First-principles data

H4NF (P63mc), (10-10) surface, 3.8 Å film
functional: PW91
electron affinity (EA): 1.2 eV

TaW2 (Fmmm, No. 69)
functional: PET-MAD-S 1.6 (machine-learned potential)
volume: 17 Å3/atom

BiIr2NbS8 (Pmn2_1, No. 31)
functional: r2SCAN+D3(BJ)
a: 3.570 Å
unit cell dimension b: 12.05 Å
unit-cell parameter c: 11.47 Å
crystal density: 6.344 g cm⁻³
average nearest-neighbour interatomic distance: 2.415 Å
average interlayer spacing: 5.737 Å

Y2TeO6 (R-3), (10-11) surface, 4.9 Å film
functional: DFT (PBE)
calculated direct gap Eg,dir: 2.982 eV

GeSi6 (Cm, No. 8), arsenic substituting for germanium (site 2 of 2), 1 in 6
functional: SCAN
remark: doubtful: it includes the strain energy of another functional's geometry
substitution energy: 0.6 eV

Y2Sc2AlPN4 (Imm2), (010) surface, 6.8 Å film
functional: DFT (PBEsol)
average nearest-neighbour interatomic distance: 2.160 Å
film thickness measured between the outermost atomic centers: 4.812 Å
shortest interatomic distance: 1.972 Å

MoReS2Te2 (Imm2, No. 44)
functional: r2SCAN meta-GGA
a: 7.023 Å
unit cell dimension b: 7.347 Å
unit-cell parameter c: 10.31 Å

BaCaF4 (R-3m, No. 166), (11-20) slab, 6.3 Å film
functional: PW91
IP: 5.8 eV

ZrTi3O8 (C222, No. 21)
functional: rigid-ion Morse (force field)
shear modulus (VRH average): 58.38 GPa
Hill-averaged Young's modulus: 158.8 GPa
ΔH_mix relative to TiO2 (I41/amd) and ZrO2 (I41/amd): 12.62 meV atom⁻¹
Hill-averaged Poisson ratio: 0.361
longitudinal wave velocity of the polycrystalline aggregate: 8.049 km/s
polycrystalline transverse sound velocity: 3.758 km/s

HfZrN (Pmn2_1, No. 31)
functional: DFT (PBE)
electronic density of states near the Fermi level (within about 0.4 eV): 0.469 states/eV per atom

In2SnPb (I-42d, No. 122)
functional: DFT (PBEsol)
crystal density: 8.335 g cm⁻³
average nearest-neighbour interatomic distance: 3.015 Å
a: 8.336 Å
unit-cell parameter c: 6.371 Å
avg. distance from Sn to its 6 NNs: 3.046 Å
avg. distance from Pb to its 6 NNs: 3.149 Å

Mg3Sn (Cmmm, No. 65)
functional: PET-OMat-S (machine-learned potential)
enthalpy of formation: -0.1 eV/atom